Computed values

[SevenNet-l3i5 (machine-learned potential)] La2 Mn2 O3 Se2 (I4/mmm) (remark: not the ground state): average volume per atom = 19 Å³/atom
[r²SCAN+D3(BJ)] Sn4S7Te (Pm), neutral Sn-on-S antisite (site 4 of 7), 24-atom cell: density of states within about 0.4 eV of the Fermi energy = 0.204 states/eV per atom
[hybrid DFT (HSE06)] SnSTe (Imma): computed bandgap energy = 0.0 eV
[hybrid DFT (HSE06)] Mg3Hf2TaN6 (C2/m), (100) surface, 6.6 Å film: E_vac − EF = 1.9 eV
[r²SCAN+rVV10] C2 N2 Pb1 S2 (C2/c), neutral C vacancy, 28 atoms per supercell: cell spin magnetic moment = 2 μ_B, maximum local spin moment = 0.588 μ_B
[DFT (r2SCAN)] Ag2 Al1 Ba1(10-10) (P63/mmc), d_slab = 7.9 Å: E_vac − EF = 3.1 eV
[hybrid DFT (HSE06)] Al6 In1 N8 Y1 (Pm), Pb incorporated on the Al sublattice (site 2 of 6), 1 out of 12: computed maximum gap around the Fermi energy = 1.778 eV, computed E_LUMO − E_HOMO = 0.000 eV
[MACE-MPA-0 (machine-learned potential)] C5 Si4 Sn1 (Cm), neutral C vacancy (site 3 of 5), 30 atoms per supercell, pure elements as reference: formation energy E_f = 1.1 eV